DFT results

hexagonal Hf5GaSn3 in No. 193 by r2SCAN → colour CIELAB (L*) 76, colour CIELAB (a*) -2, colour CIELAB (b*) 4, colour CIELAB (C*) 4
Mg15In in P-6m2 by r2SCAN → colour CIELAB (L*) 96, colour CIELAB (a*) 0.00, colour CIELAB (b*) 0.00, colour CIELAB (C*) 0.00
monoclinic Ba4Pt2Bi5 in No. 10 by r2SCAN+rVV10 → colour CIELAB (L*) 73, colour CIELAB (a*) 0.00, colour CIELAB (b*) 2, colour CIELAB (C*) 2
rhombohedral RhIr2Pt in No. 160 by r2SCAN → colour CIELAB (L*) 91, colour CIELAB (a*) -1, colour CIELAB (b*) 2, colour CIELAB (C*) 2